Simulation summary

a-HfO2 surface covered with fluorine at 6.7 atoms/nm², reaction F* + MoO2Cl2 → MoO2FCl2* (bound by one of its O in the place of that F), 1.19 nm² cell, gas at 10 Pa
functional: transition-state theory on optB88-vdW//r2SCAN+rVV10
remark: r2SCAN+rVV10 missed its lab check on sticking probabilities; a lower path may exist; includes a rearrangement of the surface; one patch of a glass that a learned potential made; the slab has a lower form; with estimated vibrations
common logarithm of the forward reaction rate coefficient (per second, from the adsorbed state) at 250 °C: 2.2